First-principles data

We ran MACE-MPA-0 (machine-learned potential) on orthorhombic TiGeO$_4$ in No. 65 and found that its average volume per atom is 10 Å^3/atom.